compound; symmetry; case; functional; result
tetragonal TiNi2Au; No. 123; -; DFT-PBEsol; formation energy -0.31 eV/atom
trigonal YLuN2; No. 164; -1.2% biaxial strain in the (0001) plane; WC; "energy relative to the unstrained cell 5.107 meV/atom; mean in-plane stress, positive in tension -5.068 GPa"
hexagonal EuCu; No. 194; -; SevenNet-l3i5 (machine-learned potential); volume 28.3 Å³/atom
orthorhombic PdCuAuIn; No. 47; at 1.5 GPa; SevenNet-0 (machine-learned potential); volume 16.4 Å³/atom